[PET-OMat-S (machine-learned potential)] ScTaO4 in I-4m2, -3% uniaxial strain along [100]: mean atomic volume = 13.4 Å3/atom
[rSCAN] Fe4CoNi in Pm, no. 6, +6.75% shear strain between [100] and [010]: density of states within about 0.2 eV of the Fermi energy = 0.622 states/eV per atom, electron spin polarization in an energy window around EF = -59.99 %, largest single-site spin moment (m_max) = 2.782 μB
[SevenNet-l3i5 (machine-learned potential)] IrPd3Si4 in P4mm, no. 99: elastic stiffness coefficient c11 = 172.3 GPa, elastic stiffness coefficient c12 = 195.1 GPa, elastic stiffness coefficient c13 = 162.1 GPa, elastic stiffness coefficient c33 = 249.9 GPa, elastic stiffness coefficient c44 = 47.21 GPa
[GLLB-SC] ScInYGaN4 in P2/m, no. 10, +0.8% uniaxial strain along [100]: electron effective mass m* = 0.12 m_e